L12 NbRu3 (Pm-3m), (311) surface, 7.0 Å film by r2SCAN+D3(BJ) -> density of electronic states g(E) within roughly 0.2 eV on either side of the Fermi level 1.011 states/eV per atom
trigonal NiCo2Si3 (P-3m1, trigonal) by r²SCAN -> lattice parameter along the a axis 3.897 Å, c-axis lattice parameter 4.787 Å, D_calc 6.878 g/cm^3, average nearest-neighbor distance 2.365 Å, minimum interatomic distance 2.359 Å
tetragonal Fe5Ga3N (I4mm, tetragonal) by OFR2 (remark: doubtful: it includes the strain energy of another functional's geometry) -> enthalpy of mixing ΔH_mix from the I4/mmm end members Fe8N and Ga8N -91.84 meV atom⁻¹
tetragonal ordered Ag3Ga0.5Al0.5 (P4/mmm, tetragonal), neutral antisite silver on the aluminum sublattice (Ag_Al), 32-atom supercell, elemental reference states by SevenNet-0 (machine-learned potential) -> formation energy E_f 0.28 eV
B2 AlNi (Pm-3m, cubic), tungsten atom occupying an aluminum lattice site (W_Al), 1 in every 16 substituted by MACE-MPA-0 (machine-learned potential) -> ΔE_sub 2.46 eV
tetragonal In2FeO4 (I41/amd, tetragonal), neutral iron-site vacancy (V_Fe), 28-atom supercell by HSE06 -> net spin magnetization integrated over the cell 14 Bohr magnetons, maximum atom-resolved spin moment 4.021 Bohr magnetons
orthorhombic Sr2OTe (Cmcm, orthorhombic), (110) face, 12.2 Å thick by LDA -> E_vac − E_VBM 4.56 eV
monoclinic GaIn5P6 (C2, monoclinic) by MS0 -> harmonic mean of the directional hole effective masses 0.186 m0
cubic SnAgBa (P213, cubic), (001) face, 14.5 Å thick by r²SCAN (remark: doubtful: it includes the strain energy of another functional's geometry) -> γ_surf 0.58 J/m2
CdHg2SeTe2 (Cmc21), (100) surface, 20.2 Å film by PBEsol -> electron affinity χ 4.70 eV
Mg2Cd2S3Te (R3m), I substituting for Te, 1 in 4 by r²SCAN (remark: doubtful) -> ΔE_sub 0.77 eV
FeLuO3 orthoferrite, (100) face, 8.3 Å thick by r2SCAN+rVV10 (remark: doubtful: it includes the strain energy of another functional's geometry) -> γ_surf 1.59 J/m2
monoclinic TaInO4, calcium atom occupying an indium lattice site (Ca_In), 1 in every 4 substituted by PBEsol -> ΔE_sub -1.27 eV
Co5Pd (P-3m1), (10-10) surface, 13.1 Å film by r²SCAN -> γ_surf 2.09 J/m2
LaSeCl (Pnma), neutral La vacancy, 24-atom cell, from the pure elements by HSE06 (remark: doubtful: it includes the strain energy of another functional's geometry) -> formation energy E_f 8.82 eV
cubic RuSr2H6 (Fm-3m, cubic), (111) face, 13.0 Å thick by PBEsol -> γ_surf 0.52 J/m2